Calculated properties

Task: estimate the DFT (r2SCAN) result for MgSeO4 (Pmn21).
Answer: computed band-gap energy 4.2 eV

Q: What does evGW0@PBEsol give for Sc4Te5Se (C2)?
A: The computed band-gap energy is 1.5 eV.

Task: estimate the DD-PBE0 result for BaPtO3 (C2/m).
Answer: computed band-gap energy 3.9 eV

Task: estimate the DFT (LDA) result for PtSeSO8 (Cm) (+1.6% biaxial strain in the (010) plane, other dimensions held).
Answer: computed band-gap energy 1.7 eV

Task: estimate the r2SCAN-L result for ScNbC2 (R-3m) (on the lattice of TiNbC2).
Answer: computed band-gap energy 0.0 eV

Q: What does vdW-DF-cx give for InGa2 (I41/amd)?
A: The computed band-gap energy is 0.0 eV.

Task: estimate the DFT (LDA) result for Sr2AuAs (R3m) (remark: doubtful: the gap is so narrow that the bands may be crossed or inverted).
Answer: computed band-gap energy 0.1 eV

Q: What does optB88-vdW give for B4N2PAs (R3m) (remark: doubtful: the gap is so narrow that the bands may be crossed or inverted)?
A: The computed band-gap energy is 0.1 eV.

Q: What does GLLB-SC give for HfZrO4 (P-4m2) (+1.5% shear strain between [001] and [110])?
A: The computed band-gap energy is 7.4 eV.

Task: estimate the hybrid DFT (HSE06) result for FeAg2Cu (P4/mmm).
Answer: computed band-gap energy 0.0 eV

Q: What does HSE06+D3(BJ) give for AgSeO3 (P-1)?
A: The computed band-gap energy is 0.6 eV.

Q: What does hybrid DFT (HSE06) give for chalcopyrite-type CuPN2 (-1.2% uniaxial strain along [001])?
A: The computed band-gap energy is 3.3 eV.

Task: estimate the AM05 result for Ru5IrNi3 (P31m).
Answer: computed band-gap energy 0.0 eV

Q: What does rVV10 give for NbMo3Se8 (P-6m2)?
A: The computed band-gap energy is 0.0 eV.

Q: What does hybrid DFT (HSE06) give for Pd2Ge (P4/nmm)?
A: The computed band-gap energy is 0.0 eV.

Q: What does hybrid DFT (HSE06) give for Ta2V4CN2 (C2) (on the lattice of Ta2Nb4CN2)?
A: The computed band-gap energy is 0.0 eV.